With r2SCAN+rVV10, we obtain for C10H12N2O3S (space group P-1) a formation energy from the elements of -0.25 eV per atom.
With r2SCAN+rVV10, we obtain for Cs2TlPbBr6 (space group P2_1/c) a formation energy from the elements of -1.36 eV per atom.
Calculations on Y2Pd2Zn15 (space group R-3m) with DFT (r2SCAN) yield a first-neighbor distance r(Zn–Zn) of 2.53 angstrom, a NN Pd–Zn separation of 2.67 angstrom and a NN Y–Pd separation of 2.95 angstrom.
Calculations on La5Ag4In (space group P4/mmm) with DFT (r2SCAN) yield an interband imaginary permittivity ε″ at 0.5 eV of 66, an interband imaginary permittivity ε″ at 0.75 eV of 37, an interband imaginary permittivity ε″ at 1 eV of 26, an interband imaginary permittivity ε″ at 1.25 eV of 24, an interband imaginary permittivity ε″ at 1.5 eV of 19 and an interband imaginary permittivity ε″ at 2 eV of 14.